Simulation summary

* CaAg2In2 (Fmmm), Na-for-Ca substitution (Na_Ca), substituted fraction x = 1/6: DFT (PBEsol) density of electronic states g(E) within roughly 0.4 eV on either side of the Fermi level 0.439 states/eV per atom
* (100)-oriented HfNbSn surface (I4/mmm), thickness t = 8.0 Å: SevenNet-0 (machine-learned potential) surface formation energy 1.69 J/m^2
* (010)-oriented Hg2ZnSeTe2 surface (Cm), thickness t = 4.4 Å: r2SCAN meta-GGA surface formation energy 0.16 J/m^2
* (100)-oriented Au3Ag5 surface (I-4m2), thickness t = 6.1 Å: r2SCAN meta-GGA work function φ 4.46 eV